Computed values

## bare Cu(111) surface, reaction Ru(PhEt)(Et-chd) → Ru(PhEt)* + Et-chd* (Ru(PhEt)(Et-chd) = (1-ethyl-1,4-cyclohexadiene)(ethylbenzene)ruthenium) at a full inhibitor layer of butanethiol (bound by BuSH → C4H9S* + ½ H2; 6.1 per nm²), less one molecule per cell,, 1.48 nm² slab cell, gas phase at 10 Pa
transition-state theory on optB88-vdW//r2SCAN+rVV10 results
remark: not checked against measurements; a surface atom is drawn up, over an unknown barrier; from a constrained structure, not a true saddle; its electronic state is in doubt; the final products' energy is unknown; the inhibitors move aside, over an unknown barrier; with estimated vibrations
log10(net TOF / s⁻¹) at 150 °C, without competing reactions: -33.1
log10(net TOF / s⁻¹) at 250 °C, without competing reactions: -26.7
log10(net TOF / s⁻¹) at 350 °C, without competing reactions: -22.3

## Si0.5Ge0.5(100)-(2×1) with the dangling bond of each dimer atom saturated by one H, reaction MoO2Cl2 → MoO2Cl* + Cl* (opening one of the surface's Si-Ge bonds), 1.22 nm² slab cell, gas phase at 10 Pa
transition-state theory on HSE06-D3(BJ)//r2SCAN+rVV10 results
remark: r2SCAN+rVV10 missed its lab check on sticking probabilities; one random arrangement of the alloy; the product can fall back, so it assumes a further step that takes 1 s; with estimated vibrations
log10(net TOF / s⁻¹) at 150 °C, without competing reactions: -12.4
log10(net TOF / s⁻¹) at 250 °C, without competing reactions: -10.3
log10(net TOF / s⁻¹) at 350 °C, without competing reactions: -10.5
log10(net TOF / s⁻¹) at 450 °C, without competing reactions: -10.9

## amorphous HfO2 surface bearing 6.7 OH groups per nm², reaction HfCl4 → HfCl3* + Cl* at a full inhibitor layer of 1,2-ethanedithiol (bound by ethanedithiol + OH* → C2H5S2* + H2O; 3.3 per nm²), 1.19 nm² slab cell, gas phase at 10 Pa
transition-state theory on rev-vdW-DF2//r2SCAN+rVV10 results
remark: not checked against measurements; one patch of a glass that a learned potential made; the product can fall back, so it assumes a further step that takes 1 s; with estimated vibrations
log10(net TOF / s⁻¹) at 150 °C, without competing reactions: -10.3
log10(net TOF / s⁻¹) at 250 °C, without competing reactions: -10.9
log10(net TOF / s⁻¹) at 350 °C, without competing reactions: -11.3

## bare W-terminated WC(0001), reaction C4H12NSi* → CH3* + C3H9NSi* at a full inhibitor layer of (dimethylamino)trimethylsilane (bound by SiMe3(NMe2) → SiC4H12N* + CH3*; 1.1 per nm²), 0.88 nm² supercell
transition-state theory on rev-vdW-DF2//r2SCAN+rVV10 results
remark: r2SCAN+rVV10 missed its lab check on layers' densities and losses; faster ways of decomposing weren't searched; the product can fall back, so it assumes a further step that takes 1 s; the products may lie far above their lowest places; with estimated vibrations
log10(net TOF / s⁻¹) at 150 °C, without competing reactions: 1.6
log10(net TOF / s⁻¹) at 250 °C, without competing reactions: 1.2
log10(net TOF / s⁻¹) at 350 °C, without competing reactions: 1.0
log10(net TOF / s⁻¹) at 450 °C, without competing reactions: 0.8

## disordered RuO2 adlayer on Ru(0001) with surface OH coverage of 3.8 per nm² (model of native RuOx on Ru), reaction [C2H3O2]* + Ru(EtCp)2 → EtCp* + [C2H3O2]Ru(EtCp) (Ru(EtCp)2 = bis(ethylcyclopentadienyl)ruthenium) at a full inhibitor layer of acetic acid (bound by AcOH + OH* → C2H3O2* + H2O; 3.8 per nm²), 1.57 nm² slab cell, gas phase at 10 Pa
transition-state theory on rev-vdW-DF2//r2SCAN+rVV10 results
remark: not checked against measurements; its electronic state is in doubt; no saddle was found; one patch of a glass that a learned potential made; the products lie above the transition state; with estimated vibrations
log10(net TOF / s⁻¹) at 150 °C, without competing reactions: -27.7
log10(net TOF / s⁻¹) at 250 °C, without competing reactions: -21.8
log10(net TOF / s⁻¹) at 350 °C, without competing reactions: -17.8

## amorphous SiO2 surface bearing 4.1 OH groups per nm², reaction C10H23Si* + H2 → C10H24Si + H* at a full inhibitor layer of (dimethylamino)dimethyl(octyl)silane (bound by SiMe2(nOct)(NMe2) + H* → SiC10H23* + C2H7N; 2.8 per nm²), 1.45 nm² slab cell, gas phase at 10 Pa
transition-state theory on rev-vdW-DF2//r2SCAN+rVV10 results
remark: r2SCAN+rVV10 missed its lab check on layers' densities and losses; crowded by its periodic images; one patch of a glass that a learned potential made; the reference surface relaxed to a lower form; the slab has a lower form
log10(net TOF / s⁻¹) at 150 °C, without competing reactions: -26.0
log10(net TOF / s⁻¹) at 250 °C, without competing reactions: -20.5
log10(net TOF / s⁻¹) at 350 °C, without competing reactions: -16.8
log10(net TOF / s⁻¹) at 450 °C, without competing reactions: -14.2

## W(110) with a (2×1) overlayer of 0.5 ML O in threefold hollow sites, reaction Ru(tmm)(CO)3 → Ru(tmm)(CO)2* + CO* (Ru(tmm)(CO)3 = tricarbonyl(trimethylenemethane)ruthenium) at a full inhibitor layer of aniline (bound by aniline → C6H6N* + ½ H2; 3.5 per nm²), 1.70 nm² slab cell, gas phase at 10 Pa
transition-state theory on rev-vdW-DF2//r2SCAN+rVV10 results
remark: not checked against measurements; from a constrained structure, not a true saddle; the final products' energy is unknown; with estimated vibrations
log10(net TOF / s⁻¹) at 150 °C, without competing reactions: -46.7
log10(net TOF / s⁻¹) at 250 °C, without competing reactions: -38.3
log10(net TOF / s⁻¹) at 350 °C, without competing reactions: -32.5

## bare Rh(111) surface, reaction MoO2Cl2 → MoOCl2* + O*, 0.99 nm² slab cell, gas phase at 10 Pa
transition-state theory on r2SCAN+rVV10 results
remark: this method missed its lab check on sticking probabilities; r2SCAN+rVV10's magnetism here may be an artefact; the product can fall back, so it assumes a further step that takes 1 s; with estimated vibrations
log10(net TOF / s⁻¹) at 150 °C, without competing reactions: -3.9
log10(net TOF / s⁻¹) at 250 °C, without competing reactions: -3.2
log10(net TOF / s⁻¹) at 350 °C, without competing reactions: -2.7
log10(net TOF / s⁻¹) at 450 °C, without competing reactions: -2.3

## TiN (100), bare, reaction MoO2Cl2 → MoO2Cl* + Cl* at a full inhibitor layer of iodoethane (bound by EtI → C2H5* + I*; 1.7 per nm²), less one molecule per cell,, 1.78 nm² slab cell, gas phase at 10 Pa
transition-state theory on r2SCAN+rVV10 results
remark: not checked against measurements; an unconfirmed saddle; its electronic state is in doubt; the product can fall back, so it assumes a further step that takes 1 s; with estimated vibrations
log10(net TOF / s⁻¹) at 250 °C, without competing reactions: -9.1
log10(net TOF / s⁻¹) at 400 °C, without competing reactions: -6.9
log10(net TOF / s⁻¹) at 550 °C, without competing reactions: -5.4

## amorphous Ta2O5 with 4.7 OH per nm², carrying the product of O-H* + Ru(EtCp)(dmpd) → O-Ru(EtCp)* + Hdmpd, reaction Ru(EtCp)* + H2 → RuH(EtCp)* + H* (with that H on an atom that held the fragment), 1.27 nm² cell, gas at 10 Pa
transition-state theory on ωB97M-V//r2SCAN+rVV10 results
remark: not checked against measurements; a bond of the adsorbed molecule is much longer than in the gas; one patch of a glass that a learned potential made; the precursor's own reaction is doubtful; the product can fall back, so it assumes a further step that takes 1 s; the slab has a lower form
log10(net TOF / s⁻¹) at 150 °C, without competing reactions: -13.4
log10(net TOF / s⁻¹) at 250 °C, without competing reactions: -12.9
log10(net TOF / s⁻¹) at 350 °C, without competing reactions: -12.5
log10(net TOF / s⁻¹) at 450 °C, without competing reactions: -12.3

## bare Ru(0001) surface, reaction C8H20NSi* → CH2* + C7H18NSi* at a full inhibitor layer of (tert-butyl)(dimethylamino)dimethylsilane (bound by SiMe2(tBu)(NMe2) → SiC8H20N* + ½ H2; 1.9 per nm²), 1.57 nm² supercell
transition-state theory on rev-vdW-DF2//r2SCAN+rVV10 results
remark: r2SCAN+rVV10 missed its lab check on layers' densities and losses; faster ways of decomposing weren't searched; other bonds change too; the product can fall back, so it assumes a further step that takes 1 s; the products may lie far above their lowest places; with estimated vibrations
log10(net TOF / s⁻¹) at 150 °C, without competing reactions: -3.1
log10(net TOF / s⁻¹) at 250 °C, without competing reactions: -2.6
log10(net TOF / s⁻¹) at 350 °C, without competing reactions: -2.3
log10(net TOF / s⁻¹) at 450 °C, without competing reactions: -2.0

## β-Si3N4(0001) with 6.0 Si-H and 6.0 NH per nm², reaction Ru(dmbd)(CO)3 → Ru(dmbd)(CO)2* + CO (Ru(dmbd)(CO)3 = tricarbonyl(2,3-dimethylbutadiene)ruthenium), 1.50 nm² cell, gas at 10 Pa
transition-state theory on ωB97M-V//r2SCAN+rVV10 results
remark: r2SCAN+rVV10 missed its lab check on sticking probabilities
log10(net TOF / s⁻¹) at 150 °C, without competing reactions: -19.4
log10(net TOF / s⁻¹) at 250 °C, without competing reactions: -15.7
log10(net TOF / s⁻¹) at 350 °C, without competing reactions: -13.2
log10(net TOF / s⁻¹) at 450 °C, without competing reactions: -11.3

## hydroxylated wurtzite ZnO(0001) (5.6 bridging OH/nm²), reaction O-[C3H9Si]* + MoCl5 → O-MoCl4* + [C3H9Si]Cl at a full inhibitor layer of (dimethylamino)trimethylsilane (bound by SiMe3(NMe2) + H* → SiC3H9* + C2H7N; 2.8 per nm²), 1.44 nm² slab cell, gas phase at 10 Pa
transition-state theory on rev-vdW-DF2//r2SCAN+rVV10 results
remark: not checked against measurements; a surface atom is drawn up, over an unknown barrier; from a constrained structure, not a true saddle; may be too low, as electrons probably enter the slab's coarsely sampled conduction band; other bonds change too; the polar slab has an unscreened field; the top may be a constrained point on the way into the layer; with estimated vibrations
log10(net TOF / s⁻¹) at 250 °C, without competing reactions: -14.8
log10(net TOF / s⁻¹) at 400 °C, without competing reactions: -11.8
log10(net TOF / s⁻¹) at 550 °C, without competing reactions: -9.9

## hexagonal La2O3(0001) surface with a hydroxyl density of 10.0 OH/nm², reaction Ru(tmm)(CO)3 → RuC7H6O3* (in which the surface's O-H bond parts; Ru(tmm)(CO)3 = tricarbonyl(trimethylenemethane)ruthenium) at a full inhibitor layer of butanethiol (bound by BuSH + OH* → C4H9S* + H2O; 5.8 per nm²), less one molecule per cell,, 1.20 nm² slab cell, gas phase at 10 Pa
transition-state theory on optB88-vdW//r2SCAN+rVV10 results
remark: not checked against measurements; a higher saddle may lie on the way; an unconfirmed saddle; other bonds change too; the product can fall back, so it assumes a further step that takes 1 s; the slab has a lower form; the surface has many forms, and lower ones may exist; with estimated vibrations
log10(net TOF / s⁻¹) at 150 °C, without competing reactions: -31.6
log10(net TOF / s⁻¹) at 250 °C, without competing reactions: -28.5
log10(net TOF / s⁻¹) at 350 °C, without competing reactions: -26.3

## hydrogen-terminated silicon (110) surface with one H atom on each topmost Si, reaction Si-H* + MoCl5 → Si-Cl* + MoHCl4, 1.25 nm² slab cell, gas phase at 10 Pa
transition-state theory on HSE06-D3(BJ)//r2SCAN+rVV10 results
remark: r2SCAN+rVV10 missed its lab check on sticking probabilities; its electronic state is in doubt
log10(net TOF / s⁻¹) at 150 °C, without competing reactions: -3.9
log10(net TOF / s⁻¹) at 250 °C, without competing reactions: -3.3
log10(net TOF / s⁻¹) at 350 °C, without competing reactions: -2.8
log10(net TOF / s⁻¹) at 450 °C, without competing reactions: -2.4

## a-Si2N2O surface with 1.7 NH2 nm⁻², 3.4 OH nm⁻² and 3.4 NH nm⁻², reaction O-H* + Hf(MeCp)2Me(OMe) → O-Hf(MeCp)2Me* + MeOH (Hf(MeCp)2Me(OMe) = methoxo(methyl)bis(methylcyclopentadienyl)hafnium), 1.18 nm² slab cell, gas phase at 10 Pa
transition-state theory on optB88-vdW//r2SCAN+rVV10 results
remark: r2SCAN+rVV10 missed its lab check on sticking probabilities; its edge-sharing tetrahedra may be unusually reactive; one patch of a glass that a learned potential made; the slab has a lower form
log10(net TOF / s⁻¹) at 150 °C, without competing reactions: 3.4
log10(net TOF / s⁻¹) at 250 °C, without competing reactions: 2.5
log10(net TOF / s⁻¹) at 350 °C, without competing reactions: 1.5
log10(net TOF / s⁻¹) at 450 °C, without competing reactions: 0.8

## a-Al2O3 with 7.2 F/nm², reaction F* + MoCl5 → Cl* + MoFCl4, 1.11 nm² slab cell, gas phase at 10 Pa
transition-state theory on HSE06-D3(BJ)//r2SCAN+rVV10 results
remark: r2SCAN+rVV10 missed its lab check on sticking probabilities; includes a rearrangement of the surface; one patch of a glass that a learned potential made; other bonds change too; the adsorbed molecule has a nearly broken bond; the product can fall back, so it assumes a further step that takes 1 s; the slab has a lower form; with estimated vibrations
log10(net TOF / s⁻¹) at 150 °C, without competing reactions: -0.8
log10(net TOF / s⁻¹) at 250 °C, without competing reactions: -0.5
log10(net TOF / s⁻¹) at 350 °C, without competing reactions: -0.6
log10(net TOF / s⁻¹) at 450 °C, without competing reactions: -2.1

## wurtzite CoO(0001) with 5.7 bridging OH per nm² (a model of cobalt's native oxide), carrying the product of Ru(tmm)(CO)3 → C7H5O3Ru* + H* (by C-H scission, and then H2O leaves to the gas, taking the surface's OH with it), reaction Ru(CO)3(C4H5)* + H2 → Ru(CO)2(C4H5)(H2)* + CO, 1.40 nm² slab cell, gas phase at 10 Pa
transition-state theory on rev-vdW-DF2//r2SCAN+rVV10 results
remark: not checked against measurements; a lower path may exist; the precursor's own reaction is doubtful; this method nearly closes the oxide's gap
log10(net TOF / s⁻¹) at 150 °C, without competing reactions: -13.3
log10(net TOF / s⁻¹) at 250 °C, without competing reactions: -10.2
log10(net TOF / s⁻¹) at 350 °C, without competing reactions: -8.0
log10(net TOF / s⁻¹) at 450 °C, without competing reactions: -6.5

## bare NiAl(110), reaction [C6H6N]* + MoO2Cl2 → Cl* + [C6H6N]MoO2Cl at a full inhibitor layer of aniline (bound by aniline → C6H6N* + ½ H2; 4.3 per nm²), 0.92 nm² cell, gas at 10 Pa
transition-state theory on optB88-vdW//r2SCAN+rVV10 results
remark: not checked against measurements; from a constrained structure, not a true saddle; the top may be a constrained point on the way into the layer; with estimated vibrations
log10(net TOF / s⁻¹) at 250 °C, without competing reactions: -11.0
log10(net TOF / s⁻¹) at 400 °C, without competing reactions: -8.8
log10(net TOF / s⁻¹) at 550 °C, without competing reactions: -7.3

## amorphous MoO3 with 4.1 OH per nm² (a model of molybdenum's native oxide), reaction [C2H5O]* + HfCl4 → Cl* + [C2H5O]HfCl3 at a full inhibitor layer of ethanol (bound by EtOH + OH* → C2H5O* + H2O; 3.4 per nm²), 1.46 nm² cell, gas at 10 Pa
transition-state theory on optB88-vdW//r2SCAN+rVV10 results
remark: not checked against measurements; from a constrained structure, not a true saddle; one patch of a glass that a learned potential made; with estimated vibrations
log10(net TOF / s⁻¹) at 150 °C, without competing reactions: -2.0
log10(net TOF / s⁻¹) at 250 °C, without competing reactions: 2.0
log10(net TOF / s⁻¹) at 350 °C, without competing reactions: 3.7

## amorphous TiO2 surface bearing 4.1 OH groups per nm², reaction O-H* + Ru(EtCp)(dmpd) → O-Ru(EtCp)* + Hdmpd (Ru(EtCp)(dmpd) = (2,4-dimethylpentadienyl)(ethylcyclopentadienyl)ruthenium), 1.46 nm² slab cell, gas phase at 10 Pa
transition-state theory on r2SCAN+rVV10 results
remark: this method missed its lab check on sticking probabilities; a lower path may exist; an upper limit; one patch of a glass that a learned potential made
log10(net TOF / s⁻¹) at 150 °C, without competing reactions: 0.7
log10(net TOF / s⁻¹) at 250 °C, without competing reactions: 2.4
log10(net TOF / s⁻¹) at 350 °C, without competing reactions: 1.9
log10(net TOF / s⁻¹) at 450 °C, without competing reactions: 1.4